Simulation summary

compound & space group & theory & result \\
\hline
FeBr₂·4H₂O & P2₁/c & r²SCAN+U+rVV10 & √⟨u²⟩ per Cartesian component for Fe at 298 K 0.139 angstrom; √⟨u²⟩ per Cartesian component for O at 298 K 0.175 angstrom; √⟨u²⟩ per Cartesian component for H at 298 K 0.226 angstrom; √⟨u²⟩ per Cartesian component for Br at 298 K 0.154 angstrom \\
Y₃ScO₆ & Ia3̄ & DFT (r2SCAN) & √⟨u²⟩ per Cartesian component for Y at 298 K 0.061 angstrom; √⟨u²⟩ per Cartesian component for Sc at 298 K 0.067 angstrom; √⟨u²⟩ per Cartesian component for O at 298 K 0.074 angstrom \\